{"compound": "tetragonal FeNi2Ir", "space_group": "P4/mmm", "method": "r²SCAN", "modulus of rigidity [GPa]": 107, "tensile modulus [GPa]": 278, "Poisson's coefficient ν": 0.30, "ρ_calc [g/cm³]": 12.6, "bulk modulus (K) [GPa]": 234, "elastic anisotropy (universal index)": 1.5}
{"compound": "cubic TaRhGe", "space_group": "F-43m", "method": "r²SCAN", "modulus of rigidity [GPa]": 78.9, "tensile modulus [GPa]": 209, "Poisson's coefficient ν": 0.33, "ρ_calc [g/cm³]": 11.3, "bulk modulus (K) [GPa]": 200, "elastic anisotropy (universal index)": 0.45}
{"compound": "Ca4PdCu3", "space_group": "Pmm2", "method": "r²SCAN", "modulus of rigidity [GPa]": 21.6, "tensile modulus [GPa]": 55.5, "Poisson's coefficient ν": 0.28, "ρ_calc [g/cm³]": 4.03, "bulk modulus (K) [GPa]": 42.8, "elastic anisotropy (universal index)": 0.23}
{"compound": "Ba2TaMoO6", "space_group": "Fm-3m", "method": "r2SCAN+U", "modulus of rigidity [GPa]": 99.1, "tensile modulus [GPa]": 249, "Poisson's coefficient ν": 0.26, "ρ_calc [g/cm³]": 7.71, "bulk modulus (K) [GPa]": 169, "elastic anisotropy (universal index)": 0.19}
{"compound": "tetragonal HfGeS", "space_group": "P4/nmm", "method": "r²SCAN", "modulus of rigidity [GPa]": 89.5, "tensile modulus [GPa]": 220, "Poisson's coefficient ν": 0.23, "ρ_calc [g/cm³]": 9.02, "bulk modulus (K) [GPa]": 133, "elastic anisotropy (universal index)": 0.08, "experimental value": "density = 9.09 g/cm³ (tetragonal, X-ray density)"}
{"compound": "trigonal Cs4Au6S5", "space_group": "P31m", "method": "r2SCAN+rVV10", "modulus of rigidity [GPa]": 7.1, "tensile modulus [GPa]": 18.8, "Poisson's coefficient ν": 0.32, "ρ_calc [g/cm³]": 6.59, "bulk modulus (K) [GPa]": 16.9, "elastic anisotropy (universal index)": 1.8}
{"compound": "orthorhombic Cs2CoSiO4", "space_group": "Cmc21", "method": "r2SCAN+U", "modulus of rigidity [GPa]": 13.9, "tensile modulus [GPa]": 37.2, "Poisson's coefficient ν": 0.34, "ρ_calc [g/cm³]": 4.66, "bulk modulus (K) [GPa]": 37.7, "elastic anisotropy (universal index)": 1.7}
{"compound": "monoclinic Pr2Br5", "space_group": "P21/m", "method": "r2SCAN+rVV10", "modulus of rigidity [GPa]": 16.6, "tensile modulus [GPa]": 42.0, "Poisson's coefficient ν": 0.26, "ρ_calc [g/cm³]": 5.19, "bulk modulus (K) [GPa]": 27.8, "elastic anisotropy (universal index)": 0.59}